DFT results

r2SCAN+D3(BJ)-ATM run on RbAgInCl₆ in C2, (1 0 0) face, 13.8 Å thick film finished: ionization potential = 6.5 eV